Computed values

Q: What does DFT-r2SCAN give for W2B7 (No. 164)?
A: The cell volume per atom is 8 Å^3/atom.

Q: What does DFT-r2SCAN give for Ca2Ti3O8 (No. 35)?
A: The cell volume per atom is 13 Å^3/atom.

Q: What does r²SCAN+rVV10 give for ZrIBr (No. 164)?
A: The cell volume per atom is 28 Å^3/atom.

Task: estimate the DFT-HSE06 result for RbCu3S2 (No. 12).
Answer: cell volume per atom 19 Å^3/atom

Task: estimate the DFT-r2SCAN result for Ca7Ni2Si (No. 166).
Answer: cell volume per atom 33 Å^3/atom

Q: What does r²SCAN+rVV10 give for Sb3AsO6 (P-1)?
A: The cell volume per atom is 16 Å^3/atom.

Task: estimate the rev-vdW-DF2 result for PbSc2Br8 (P2).
Answer: cell volume per atom 32 Å^3/atom

Q: What does r²SCAN+rVV10 give for CdMnSe2 (No. 115)?
A: The cell volume per atom is 26 Å^3/atom.